Computed values

We ran PBE+D2 on ordered AlAs$_{0.5}$Sb$_{0.5}$ (No. 160) and found that its enthalpy of formation is -0.25 eV/atom.